DFT results

## Pt₄SrRb [#65]
DFT-r2SCAN results
crystallographic density Dx: 11.63 g/cm³
density of states at the Fermi level: 0.32 per eV per atom

## NiNbP [#62]
DFT-PBE results
crystallographic density Dx: 7.73 g/cm³
decomposition energy ΔEd (compound minus competing phases): -38 meV/atom
cohesive energy per atom: 5.95 eV per atom
density of states at the Fermi level: 0.25 per eV per atom

## Li2CoI4 [I-42m]
r²SCAN+U+rVV10 results
crystallographic density Dx: 4.02 g/cm³
decomposition energy ΔEd (compound minus competing phases): 11 meV/atom

## TiLi₂TeO₆ [#34]
DFT-r2SCAN results
crystallographic density Dx: 4.53 g/cm³
decomposition energy ΔEd (compound minus competing phases): -15 meV/atom
cohesive energy per atom: 4.90 eV per atom